Calculated properties

aqueous cleavage of the Si-H bond of Si(SiH3)(CH3)(OH)-H (a cluster model of silicon with carbon) by HF2⁻, associative pathway, 3 additional explicit waters, etchant concentration 1 mol/L by r²SCAN-D4/SMD//B3LYP-D4 (remark: this method missed its lab check) => Gibbs energy barrier at 25 °C (largest rise from the reactants or any minimum reached first) 56.9 kJ/mol, log10 of the Eyring rate per bond in s⁻¹ (25 °C, 1 mol/L of etchant) 2.8
cleavage of the Si–C bond in SiF3-CH3, a molecular model of low-k organosilicate glass, by aqueous HF, 1 further explicit water, etchant at 1 mol/L, associative path by DLPNO-CCSD(T)/CBS//B3LYP-D4 plus ωB97M-V/SMD solvation (remark: this method missed its lab check) => Gibbs energy barrier at 25 °C (largest rise from the reactants or any minimum reached first) 157.6 kJ/mol, log10 of the Eyring rate per bond in s⁻¹ (25 °C, 1 mol/L of etchant) -14.8
aqueous-phase scission of the germanium–sulfur bond in GeH2(OH)-SGeH3 (a molecular model for GeS2) by HBr, extra explicit H2O: 3, etchant: 1 mol/L, preassociated, pathway: direct, no adduct by ωB97M-V/SMD//B3LYP-D4 (remark: this method missed its lab check) => Gibbs energy barrier at 25 °C (largest rise from the reactants or any minimum reached first) 73.6 kJ/mol, log10 of the Eyring rate per bond in s⁻¹ (25 °C, 1 mol/L of preassociated etchant) -0.1
rupture of the Si–N linkage upon NH2O⁻ attack on SiF3–NHSiH3 (a molecular model of silicon nitride) in aqueous media, 3 additional explicit water molecules, 1 M etchant, associative pathway, not the lowest path found by r²SCAN-D4/SMD//B3LYP-D4 (remark: this method missed its lab check; rough, as a constrained structure stands in for a saddle; ωB97M-V's Si-N barriers are far below those from measured etch rates) => Gibbs energy barrier at 25 °C (largest rise from the reactants or any minimum reached first) 41.4 kJ/mol
the aqueous cleavage of the Sn-O bond of Sn(OH)3-OSn(OH)3 (a cluster model of SnO2) by HF, 2 further explicit waters, etchant at 1 mol/L, a path on which the metal first binds the new group by ωB97M-V/C-PCM//B3LYP-D4 (remark: this method missed its lab check; the metal has fewer neighbors than in many solids, so may react far more easily than its film; the metal may hold too few waters; ωB97M-V's barriers on metals are below measured ones; forms with a further bridge, which can be much lower, were left out) => Gibbs energy barrier at 25 °C (largest rise from the reactants or any minimum reached first) 47.5 kJ/mol, log10 of the Eyring rate per bond in s⁻¹ (25 °C, 1 mol/L of etchant) 4.5
aqueous Ge-Si oxidation by CH3CO3H (SiGe cluster model: GeHF2-SiH3), pathway other than the lowest located, oxidation via two or more elementary steps, 3 additional waters treated explicitly, 1 molar etchant by PBE0-D3(BJ)/SMD//B3LYP-D4 (remark: this method missed its lab check; ωB97M-V's barriers for Ge and SiGe are far above those from measured etch rates) => Gibbs energy barrier at 25 °C (largest rise from the reactants or any minimum reached first) 79.4 kJ/mol
the aqueous cleavage of the Si-H bond of Si(GeH3)2F-H (a cluster model of SiGe) by HF, 3 further explicit waters, etchant at 1 mol/L, associative path by r²SCAN-D4/SMD//B3LYP-D4 (remark: this method missed its lab check) => Gibbs energy barrier at 25 °C (largest rise from the reactants or any minimum reached first) 46.0 kJ/mol, log10 of the Eyring rate per bond in s⁻¹ (25 °C, 1 mol/L of etchant) 4.7
the aqueous cleavage of the Ge-H bond of Ge(SiH3)F2-H (a cluster model of SiGe) by HF, 3 further explicit waters, etchant at 1 mol/L, associative path by LC-ωPBE-D3(BJ)/SMD//B3LYP-D4 (remark: this method missed its lab check; ωB97M-V's barriers for Ge and SiGe are far above those from measured etch rates) => Gibbs energy barrier at 25 °C (largest rise from the reactants or any minimum reached first) 126.6 kJ/mol, log10 of the Eyring rate per bond in s⁻¹ (25 °C, 1 mol/L of etchant) -9.4
aqueous-phase Ge–H bond breaking by the OH⁻ ion in GeH(GeH3)(OH)-H (a molecular model of germanium), associative pathway, 3 additional explicit waters, etchant concentration 1 mol/L by PBE0-D3(BJ)/SMD//B3LYP-D4 (remark: this method missed its lab check; ωB97M-V's barriers for Ge and SiGe are far above those from measured etch rates) => Gibbs energy barrier at 25 °C (largest rise from the reactants or any minimum reached first) 109.7 kJ/mol, log10 of the Eyring rate per bond in s⁻¹ (25 °C, 1 mol/L of etchant) -6.4
the aqueous cleavage of the Si-O bond of Si(CH3)3-OSi(OH)3 (a cluster model of a silylated oxide or low-k film) by water (helped by acetic acid), 3 further explicit waters, etchant at 1 mol/L, direct path with no adduct by ωB97M-V/C-PCM//B3LYP-D4 (remark: this method missed its lab check) => Gibbs energy barrier at 25 °C (largest rise from the reactants or any minimum reached first) 97.8 kJ/mol, log10 of the Eyring rate per bond in s⁻¹ (25 °C, 1 mol/L of etchant) -4.3
Si-Si scission by HF(aq) (Si model cluster: SiF3-SiH3), 3 additional explicit water molecules, 1 M etchant, associative pathway, not the lowest path found by DLPNO-CCSD(T)/CBS//B3LYP-D4 plus ωB97M-V/SMD solvation (remark: this method missed its lab check) => Gibbs energy barrier at 25 °C (largest rise from the reactants or any minimum reached first) 124.0 kJ/mol
reaction of Si(NHSiH3)(NH2)2-NH2 (SiN cluster model) with liquid water to break the Si-N bond, associative mechanism in pure water, 3 extra explicit H2O, alternative to the lowest-energy path found by LC-ωPBE-D3(BJ)/SMD//B3LYP-D4 (remark: this method missed its lab check; ωB97M-V's Si-N barriers are far below those from measured etch rates) => Gibbs energy barrier at 25 °C (largest rise from the reactants or any minimum reached first) 75.4 kJ/mol
wet-etch step in which aqueous F⁻ breaks the Si-O bond of the SiO2 cluster model Si(OH)F2-OSi(OH)3, associative pathway, 3 additional explicit waters, etchant concentration 1 mol/L by ωB97M-V/SMD//B3LYP-D4 (remark: this method missed its lab check) => Gibbs energy barrier at 25 °C (largest rise from the reactants or any minimum reached first) 71.3 kJ/mol, log10 of the Eyring rate per bond in s⁻¹ (25 °C, 1 mol/L of etchant) 0.3, log10 of the second-order Eyring rate constant per bond in L mol⁻¹ s⁻¹ (25 °C, dilute limit) 5.4
the aqueous cleavage of the Si-C bond of SiF3-CH3 (a cluster model of a low-k organosilicate) by HF2⁻, 2 further explicit waters, etchant at 1 mol/L, associative path by PBE0-D3(BJ)/SMD//B3LYP-D4 (remark: this method missed its lab check) => Gibbs energy barrier at 25 °C (largest rise from the reactants or any minimum reached first) 123.6 kJ/mol, log10 of the Eyring rate per bond in s⁻¹ (25 °C, 1 mol/L of etchant) -8.9
Si(SiH3)3-F + OH⁻ (Si-F cleavage in water, cluster model of halogen-etched Si), associative pathway, 3 additional explicit waters, etchant concentration 1 mol/L by LC-ωPBE-D3(BJ)/SMD//B3LYP-D4 (remark: this method missed its lab check; rough, as its top isn't a saddle) => Gibbs energy barrier at 25 °C (largest rise from the reactants or any minimum reached first) 23.0 kJ/mol, log10 of the Eyring rate per bond in s⁻¹ (25 °C, 1 mol/L of etchant) 8.8
splitting of the germanium–hydrogen bond of Ge(SiH3)3–H (a cluster mimicking SiGe) by the HF2⁻ anion in water, direct mechanism with no adduct intermediate, 3 additional explicit waters, etchant concentration 1 mol/L by ωB97M-V/C-PCM//B3LYP-D4 (remark: this method missed its lab check; ωB97M-V's barriers for Ge and SiGe are far above those from measured etch rates) => Gibbs energy barrier at 25 °C (largest rise from the reactants or any minimum reached first) 144.9 kJ/mol, log10 of the Eyring rate per bond in s⁻¹ (25 °C, 1 mol/L of etchant) -12.6